DFT results

According to DFT-LDA, layered hexagonal GaN co-doped with 8.33 cat% Mg and 8.33 cat% Zr, held flat (in-plane cell vectors of the wurtzite phase's (0001) plane scaled by +2% biaxial strain, one special quasi-random Ga40Mg4Zr4N48 cell) (remark: not checked against measurements) has an energy relative to the wurtzite film of 334.0 meV per formula unit.
According to r2SCAN+rVV10, the etch step (*O)SiF3 + CF2(g) → SiF3-CF2-*O (CF2 inserting into the Si-O back bond; once the site has reacted with 2 HF) on amorphous SiO2 with 4.1 F per nm² (at a site with one Si that starts bonded to F at 1.56, F at 1.57, F at 1.57 and O at 1.60 Å, whose 1.60 Å bond breaks, 1.45 nm² cell) (remark: not checked against measurements; an adsorbed atom ends beneath the surface; one patch of a glass that a learned potential made; one site of one small amorphous model; the surface is metastable, as it has a lower form) has a reaction energy (from the separated reactants to the product, at the best site found) of -1.14 eV.
According to HSE06-D3(BJ)//r2SCAN+rVV10, the etch step (*Ge)GeCl3 → *GeCl + GeCl2(g) (GeCl2 leaving) on Ge(111), with one H on each top Ge atom (1.25 nm² cell) (remark: r2SCAN+rVV10 missed its lab check on barriers) has an activation barrier of 1.23 eV, a reverse barrier (from the adsorbed products) of 0.63 eV and an overall barrier (largest rise from any state to a later one, desorption included) of 1.28 eV.
According to GGA-PBEsol, a single Mo adatom on Ag-substituted Al(111) (Ag in 1/4 of the top layer) (remark: the same calculation in r2SCAN+rVV10 missed its lab check on metal adatoms; the adatom is metastable, as it's lower once it enters or rearranges the surface; functionals disagree on its spin; the added element's arrangement is assumed) has an adsorption energy from the free atom (negative if bound) of -3.156 eV.
At the HSE06 on r2SCAN geometries level, an In atom (bonded to 6 O at 2.06 to 2.41 Å) in a-In–Ga–Zn–O with cation ratio In:Ga:Zn = 3:2:1 (pristine, quenched model 8) (remark: such values missed their lab check, which had only other elements; a learned potential made the glass) shows a quadrupole coupling C_Q of ¹¹⁵In of -264 MHz.
According to RPBE on r2SCAN geometries, vacancy-mediated scandium diffusion in purple plague [Fm-3m] (substitutional on the Al site, paired with V_Al) (remark: the same calculation in r2SCAN missed its lab check) has an activation energy of diffusion at a fixed vacancy concentration of 0.77 eV.
According to ωB97M-V/SMD//B3LYP-D4, HF attack on a SiF3-OSiH3 cluster representing SiO2 with Si–O bond rupture in aqueous medium (2 additional explicit H₂O, etchant at 1 mol L⁻¹, associative reaction path) (remark: this method missed its lab check) has a Gibbs energy of the reactant complex relative to the separated reactants (25 °C) of 23.0 kJ/mol, a Gibbs energy of the first transition state relative to the separated reactants (Si-F forms and H transfer, 25 °C) of 29.2 kJ/mol, a Gibbs energy of the first intermediate relative to the separated reactants (adduct, 25 °C) of 11.5 kJ/mol, a Gibbs energy of the second transition state relative to the separated reactants (Si-O forms and H transfer, 25 °C) of 42.5 kJ/mol, a Gibbs energy of the second intermediate relative to the separated reactants (adduct, 25 °C) of 4.2 kJ/mol and a Gibbs energy of the third transition state relative to the separated reactants (Si-O breaks, 25 °C) of 32.6 kJ/mol.
At the PBEsol on HSE06 geometries level, a complex of a nitrogen-on-oxygen substitution and a boron-on-silicon substitution in hafnon (hafnium silicate) (Q = -1, S = 1/2, point group ~Cs) shows a net spin on all the B atoms of 0.00 electrons, a net spin on all the Hf atoms of 0.01 electrons, a net spin on all the N atoms of 0.80 electrons, a net spin on all the O atoms of 0.19 electrons and a net spin on all the Si atoms of 0.00 electrons.